Simulation summary

1. Na5HCl3F [Cm]: r2SCAN enthalpy of mixing ΔH_mix from the C2/m end members Na5HF4 and Na5HCl4 37.88 meV per atom